First-principles data

1. ZrSiC2 (No. 156), As-for-C substitution (site 6 of 6), 1 out of 18: RPBE (remark: doubtful: the moment doesn't fit the electron count, so bands are partly filled on this k-mesh) net spin magnetic moment per cell 0.625 μB, highest spin magnetic moment among all atomic sites 0.148 μB
2. Co2B (I4/mcm): WC computed Eg 0.0 eV; vs expt.: band gap = 0 eV (a metal, no gap)
3. ordered Sb2S1.5Se1.5 (No. 10), 2D form, 1L: PBE+D3 electron effective mass 0.15 m₀
4. ordered Ta0.5Nb0.5C (No. 164), (10-10) face, film thickness 16.2 Å: GGA-PBE (remark: doubtful) near-Fermi-level density of states (DOS, window half-width ≈ 0.2 eV) 0.434 states/eV per atom
5. ordered Cd0.25Zn0.75S, (11-20) thin film, about 8 Å thick, orientation given in the ordered crystal's axes, with oxygen in place of the outermost sulfur: HSE06@PBE electron affinity 3.8 eV
6. CsCl-type HfCo: GGA-PBEsol (remark: doubtful) DOS spin polarization near EF -11.39 %
7. NbSi3C4 (No. 156), neutral Si-on-Nb antisite defect, simulation box of 32 atoms: r²SCAN near-Fermi-level density of states (DOS, window half-width ≈ 0.4 eV) 0.167 states/eV per atom
8. alpha-quartz GeO2, (0001) face, film thickness 7.5 Å: PET-OMAD-S (machine-learned potential) surface energy per unit area 0.9 J/m^2
9. ordered Si0.875Ge0.125 (No. 8), neutral Ge vacancy defect, 32-atom supercell, Si-rich conditions: r²SCAN E_form 3.3 eV
10. MoSi2-type Au2Al (I4/mmm): GGA-PBEsol cell parameter a 3.323 Å, c 8.764 Å, calculated density 14.44 g/cc, mean nearest-neighbour (NN) spacing 2.722 Å, shortest nearest-neighbor distance 2.722 Å
11. ordered Cd0.5Zn0.5ClBr (No. 8), 2D form, 1L: SCAN ionization energy 7.6 eV
12. ordered W0.5Mo0.5Se2 (No. 12): r2SCAN+D3(BJ) average interlayer distance d 6.516 Å